formula  space group  theory  result
AuAs2  Pnnm, no. 58  r2SCAN meta-GGA  main component V_zz of the EFG tensor at As 2.49 ×10²¹ V/m²; EFG asymmetry (As) 0.98; As quadrupolar coupling magnitude 18.7 MHz; highest As NQR frequency 10.8 MHz
Ce2Zn5Sn  Cmcm, no. 63  r2SCAN meta-GGA  main component V_zz of the EFG tensor at Sn -8.25 ×10²¹ V/m²; EFG asymmetry (Sn) 0.20